Compound & Symmetry & Method & Remark & Excess enthalpy over a mechanical mixture of P21/c Ca₃WO₆ and P21/c Mg₃WO₆ [meV atom⁻¹] \\
\hline
CaMg₅W₂O₁₂ & P1̄, no. 2 & SCAN & doubtful: it includes the strain energy of another functional's geometry & 39.20 \\